Simulation summary

Sc₂NbVAl₄Sb₄ in C222, biaxial ε_∥ = -0.8%, (010) plane by GGA-PBEsol → average DOS within approximately ±0.4 eV of the Fermi level 0.540 states/eV per atom, energy difference ΔE with respect to the unstrained lattice 1.801 meV/atom, ⟨σ_∥⟩ (tension positive) -1.808 GPa
MnFe₂Pt₃Ni₆ in Pmm2 by GGA-PBEsol → average DOS within approximately ±0.4 eV of the Fermi level 0.829 states/eV per atom, spin polarization around the Fermi energy -34.05 %, highest spin moment of any atom 3.437 μB
SnMoS₄ in P2₁/m, biaxial ε_∥ = -1.5%, (001) plane by PBE+D3(BJ) → average DOS within approximately ±0.4 eV of the Fermi level 0.240 states/eV per atom, energy difference ΔE with respect to the unstrained lattice 5.442 meV/atom, ⟨σ_∥⟩ (tension positive) -2.962 GPa
Ti₅Ge₃ in P6₃/mcm by GGA-PBEsol → average DOS within approximately ±0.4 eV of the Fermi level 0.733 states/eV per atom
HfZr₂TiS₈ in R3m by GGA-PBEsol → average DOS within approximately ±0.4 eV of the Fermi level 0.314 states/eV per atom
cubic CuCr₂O₄, biaxial ε_∥ = +1.5%, (111) plane by GGA-PBE (remark: doubtful) → average DOS within approximately ±0.4 eV of the Fermi level 0.515 states/eV per atom, spin polarization around the Fermi energy 98.67 %
MgCo6Ga6 in P6/mmm by GGA-PBE → average DOS within approximately ±0.4 eV of the Fermi level 0.941 states/eV per atom, spin polarization around the Fermi energy -53.04 %, highest spin moment of any atom 0.615 μB
ZrMnSn₂ in Pmm2, ferromagnetic (100) planes stacked antiferromagnetically by GGA-PBEsol → average DOS within approximately ±0.4 eV of the Fermi level 0.814 states/eV per atom, highest spin moment of any atom 3.238 μB, energy relative to the FM-initialized state 52.12 meV per Mn atom
W₃MoGeSi₇ in Imm2 by GGA-PBE → average DOS within approximately ±0.4 eV of the Fermi level 0.143 states/eV per atom
Mg14AlGa in Amm2 by GGA-PBE → average DOS within approximately ±0.4 eV of the Fermi level 0.337 states/eV per atom
Ag3CuAl8 in C222, -0.8% biaxial strain in the (001) plane by r²SCAN (remark: doubtful) → average DOS within approximately ±0.4 eV of the Fermi level 0.285 states/eV per atom, energy difference ΔE with respect to the unstrained lattice 1.068 meV/atom
Pb₈C₅Ge₃ in Pm, at 10 GPa by LDA → average DOS within approximately ±0.4 eV of the Fermi level 0.297 states/eV per atom
In₂Al₄N₃Sb₃ in P3m1 by LDA → average DOS within approximately ±0.4 eV of the Fermi level 0.271 states/eV per atom
SbB₂N₃ in Cmc2₁ by GGA-PBE → average DOS within approximately ±0.4 eV of the Fermi level 0.179 states/eV per atom
Ag₉InAuBi in P3m1 by r²SCAN (remark: doubtful) → average DOS within approximately ±0.4 eV of the Fermi level 0.255 states/eV per atom
Ti₃VSi₈ in C222 by SCAN → average DOS within approximately ±0.4 eV of the Fermi level 0.294 states/eV per atom
SnSeTe in Pm by LDA → average DOS within approximately ±0.4 eV of the Fermi level 0.433 states/eV per atom
RbAu₄In₆ in P6̄m2 by LDA (VWN) → average DOS within approximately ±0.4 eV of the Fermi level 0.339 states/eV per atom
HfZr₆TiN₈ in P2/m, uniaxial strain ε = +1.5% along [010] by r²SCAN → average DOS within approximately ±0.4 eV of the Fermi level 0.335 states/eV per atom, energy difference ΔE with respect to the unstrained lattice 2.964 meV/atom, uniaxial tensile stress (negative in compression) 5.446 GPa
Ti₂RuIrO₈ in Cmm2, uniaxial strain ε = -1% along [010] by LDA → average DOS within approximately ±0.4 eV of the Fermi level 0.457 states/eV per atom, highest spin moment of any atom 0.002 μB
Pt₄S₃Se₃Te₂ in Pm, uniaxial strain ε = -1.6% along [010] by GGA-PBE → average DOS within approximately ±0.4 eV of the Fermi level 0.229 states/eV per atom
RhIrO₄ in Pmn2₁, uniaxial strain ε = +0.75% along [100] by RPBE → average DOS within approximately ±0.4 eV of the Fermi level 0.513 states/eV per atom
NaLiMn₄S₈ in F4̄3m by GGA-PBE (remark: doubtful) → average DOS within approximately ±0.4 eV of the Fermi level 0.471 states/eV per atom, spin polarization around the Fermi energy -87.98 %
PbRe₂O₆ in R3̄m by GGA-PBEsol → average DOS within approximately ±0.4 eV of the Fermi level 0.410 states/eV per atom